First-principles data

Task: estimate the HSE06-D3(BJ)//r²SCAN+rVV10 result for the reaction (O)2GaMe* + H2O → (O)2Ga(OH)* + CH4 (co-reactant's ligand exchange; following O-H* + GaMe3 → O-GaMe2* + CH4 and then O-H* + O-GaMe2* → (O)2GaMe* + CH4; the grafted Ga is bonded to two O of the surface) on amorphous SiO2 with 4.1 OH per nm² (1.45 nm² cell) (remark: r2SCAN+rVV10 missed its lab check on barriers; one patch of a glass that a learned potential made).
Answer: reaction barrier with respect to the adsorbed initial state 1.76 eV, energy of the activated complex with the isolated reactants taken as zero 0.76 eV and reverse activation energy relative to the adsorbed products 1.39 eV